reaction Ru(cymene)(chd)* → Ru(cyclo[CH2CHCHCHCHCH])(cymene)* + H* on Ru(10-15) precovered with 11.8 H per nm², 1.69 nm² cell, chd: 1,3-cyclohexadiene, cymene: p-cymene
functional: r2SCAN+rVV10//rev-vdW-DF2
remark: the same calculation in rev-vdW-DF2 missed its lab check on clean surfaces' barriers; an adsorbate's ring lies on the surface, and has nearly left its metal; an adsorbed state may be short-lived; it may split as it lands; no saddle, as the path falls straight to the products
barrier along the proposed path, relative to the adsorbed reactant: 0.09 eV

dissociation of adsorbed cyclo[CH(SiI$_{2}$)CHCHCHCH] into cyclo[CH(SiI)CHCHCHCH]* and I* on Co/Si-terminated CoSi$_{2}$(110)
functional: rev-vdW-DF2
remark: this method missed its lab check; no saddle, as the path falls straight to the products; the top lies below the separated reactants or products
barrier along the proposed path, relative to the adsorbed reactant: -0.01 eV

reaction Al(EtCp)I* → AlI* + (EtCp)* on Al-terminated Ni2Al3(10-11)
functional: RPBE//rev-vdW-DF2
remark: no saddle, as the path falls straight to the products
barrier along the proposed path, relative to the adsorbed reactant: 0.08 eV

reaction Ni(CH2CHCH2)(Cp)* → Ni(Cp)* + CH2CHCH2* on Ni-terminated δ-Ni2Si(100) (axes b < a < c) precovered with 1.9 CH2CHCH2 per nm², cell cross-section 1.05 nm^2
functional: RPBE//rev-vdW-DF2
remark: the layer rearranges into a higher form than its reference, and a lower one may exist; an adsorbate's ring lies on the surface, and has nearly left its metal; no saddle was found on the path; the reactant is unbound in this method, so this means little
barrier along the proposed path, relative to the adsorbed reactant: 0.35 eV